HfS3SeTa (space group P3m1, No. 156), Nb substituting for Hf, substitution level 1/4 | r2SCAN+rVV10 | substitutional energy: 2.03 eV
TiSiO4 (space group Cmmm) | HSE06 | calculated energy band gap: 2.61 eV